HSE06 hybrid DFT predicts that the (311) facet of auricupride (Cu<sub>3</sub>Au) (5.6-Å-thick slab) has a workfunction of 4.56 eV.